Simulation summary

PBEsol on rescaled r2SCAN geometries gives Pd2Al3 (P-3m1) (remark: not checked against measurements) a bulk ballistic conductance per area at 300 K (along [11-20]) of 0.558 ×10¹⁵ S/m².